Simulation summary

Q: What does MACE-MPA-0 (machine-learned potential) give for Pd8NbTi [No. 83]?
A: The K0 is 169 GPa.

Task: estimate the MACE-MPA-0 (machine-learned potential) result for Nb2VCr2N5 [No. 1] (P1 ordering).
Answer: K0 210 GPa

Task: estimate the MACE-MPA-0 (machine-learned potential) result for TiVCo4 [F-43m].
Answer: K0 168 GPa

Task: estimate the SevenNet-l3i5 (machine-learned potential) result for PbGaNi2Fe4 [No. 115].
Answer: K0 127 GPa